| Crystal | Case | Theory | Remark | Minimum segregation energy over all sites, relative to a substitutional site in bulk NiAl (negative if bound) [eV] |
|---|---|---|---|---|
| Ni-site W at the [1-10] symmetric tilt Σ3 (112) grain boundary in CsCl-type NiAl | one segregated atom for every 0.80 nm² of boundary | GGA-PBEsol | not checked against measurements | -0.59 |